First-principles data

formula & space group & method & closest As–O contact distance [angstrom] & closest Pd–O contact distance [angstrom] & closest Ca–O contact distance [angstrom] \\
\hline
CaPdO5As & P-1, #2 & DFT-r2SCAN & 1.66 & 1.88 & 2.32 \\